First-principles data

cubic NiSi2 in Fm-3m, isolated [100] wire in vacuum, 0.61 nm in diameter,, 12 atoms per unit cell, composition Ni4Si8, T = 300 K, transport along the wire axis; RPBE on rescaled r²SCAN geometries (remark: not checked against measurements; partly reconstructed from the ideal cut; run without spin, though it may be magnetic); G_ball (ΔE_F = -0.2 eV): 2.07 G₀; G_ball (ΔE_F = -0.1 eV): 2.36 G₀; G_ball (ΔE_F = +0.1 eV): 2.97 G₀; G_ball (ΔE_F = +0.2 eV): 2.95 G₀
amorphous SiO2 with 4.1 OH groups/nm², F atom (bonded to Hf; one of 4 alike) of intact adsorbed HfF4, at a coverage of 0.69/nm²; HSE06 ΔSCF on r²SCAN+rVV10 geometries (remark: its lab check passed, but had no case like this; one small patch, and a learned potential made the glass; the surface is metastable, as it has a lower form); F 1s BE (vs. E_vac of the adsorbate-free surface, one-point calibration to experiment): 690.54 eV
gas-phase reaction ZnCl(NHEt) → ZnHCl + HN=CHMe; ωB97M(2)//PBE0-D3(BJ) (remark: not checked against measurements); ΔH_298K for the reaction: 93.1 kJ mol⁻¹
pristine W(110), tetrakis(dimethylamido)hafnium adsorbed on a full inhibitor layer of butanoic acid (bound by nPrCOOH → C4H7O* + O* + ½ H2; 4.0 per nm²), in-plane cell area 1.48 nm², pressure of the gas 10 Pa; transition-state theory on r²SCAN+rVV10 (remark: not checked against measurements; with estimated vibrations); log10(equilibrium coverage) of the molecularly adsorbed species at 250 °C, as a fraction of sites and with reactions neglected: -6.7